DFT results

r²SCAN+rVV10 run on TlPa2O6 (P-3m1), (0001) surface (remark: may be polar) finished: surface energy = 1.45 J/m2